First-principles data

## a single Pd adatom at a B step (with a triangular microfacet) of Ti(0001)
transition-state theory on PBEsol results
remark: the same calculation in r2SCAN+rVV10 missed its lab check on barriers; only a scale, as the barrier is under 3 kT
Γ_edge per path for hops along the step foot at 25 °C: 7.9e+11 s⁻¹
Γ_edge per path for hops along the step foot at 100 °C: 8.9e+11 s⁻¹
Γ_edge per path for hops along the step foot at 250 °C: 1e+12 s⁻¹
Γ_edge per path for hops along the step foot at 400 °C: 1.1e+12 s⁻¹

## cubic Y2O3, Si interstitial, in the lowest-energy configuration along its migration path
GGA-PBEsol results
remark: a rival form or path lies close; not checked against measurements
V_rel (q = 0): 15.7 Å^3

## monoclinic ZrO2 (space group P2_1/c, No. 14), F incorporated on the O sublattice next to Nb incorporated on the Zr sublattice, charge 0, spin 1, on the O site with 3 Zr at a mean 2.09 Å, about C1 symmetry, nucleus: O with 3 Zr at 2.14 to 2.24 Å and 1 Nb at 2.18 Å, 2.18 Å from the atom with the most spin
r2SCAN on HSE06 geometries results
remark: in a test radical the isotropic part was over 25% off the all-electron value
isotropic hyperfine parameter a for ¹⁷O: -0.81 MHz
A_dip(¹⁷O) (A∥ = A_iso + 2A_dip): 1.31 MHz

## F-Si(110) surface with each top Si atom singly terminated, etch step (*Si)(*SiF)2SiF + H2O(g) → (*Si)(*SiF)2Si(OH) + HF(g) (H2O replacing F), 1.25 nm² surface cell
HSE06-D3(BJ)//r2SCAN+rVV10 with a ωB97M-V cluster correction results
remark: r2SCAN+rVV10 missed its lab check on barriers
E_act (adsorbed reactants → TS): 1.21 eV
saddle-point energy relative to the separated-reactant asymptote: 0.86 eV
activation energy of the reverse reaction starting from the adsorbed products: 0.38 eV

## amorphous 1:4:1 indium-gallium-zinc oxide, O atom (neighbours Ga at 1.97 Å (which has 4 O), Zn at 2.00 Å (5 O), Ga at 2.04 Å (5 O), In at 2.16 Å (6 O); H at 2.25 Å; 2.25 Å from the defect) at interstitial H (charge -1; as H on metal; nearest metals Ga at 1.6 Å, Ga at 1.8 Å, Zn at 2.8 Å, Ga at 3.1 Å and In at 3.2 Å)
HSE06 on r2SCAN geometries results
remark: such values missed their lab check; a learned potential made the glass; usually not the lowest form at this charge
electric quadrupole coupling constant C_Q of the O-17 nucleus: 3.23 MHz
quadrupole asymmetry parameter η: 0.37

## pristine surface of amorphous Al2O3, O atom (bonded to H and C, and to Al of the surface) of intact adsorbed EtOH, adsorbate coverage of 0.90 per nm²
r2SCAN ΔSCF on r2SCAN+rVV10 geometries results
remark: not checked against measurements; one small patch, and a learned potential made the glass; at best metastable, as a reacted form is lower
core-level O 1s binding-energy shift relative to O bonded to H and C in gaseous EtOH: 1.75 eV
initial-state part of the O 1s shift (relative to O bonded to H and C in gaseous EtOH): 2.95 eV
final-state (screening) part of the O 1s shift (relative to O bonded to H and C in gaseous EtOH): -1.20 eV

## product complex (PC) for the abstraction SiH3N(CH3)2(g) + F(g) → SiH2N(CH3)2(g) + HF(g), doublet state
PBE0-D3(BJ)//ωB97X-D3(BJ) results
remark: not checked against measurements
ΔH(298 K) relative to separated reactants: -229.8 kJ mol⁻¹

## gaseous SnCl3(OAc), name: (acetato)trichlorotin
binary-encounter-Bethe (BEB) theory on G0W0 levels//ωB97X-D3(BJ) results
remark: not checked against measurements
total electron ionization cross section at 12 eV: 0.0447 Å²
total electron ionization cross section at 15 eV: 2.17 Å²
total electron ionization cross section at 20 eV: 6.74 Å²
total electron ionization cross section at 30 eV: 13.5 Å²
total electron ionization cross section at 50 eV: 19.1 Å²
total electron ionization cross section at 70 eV: 20.4 Å²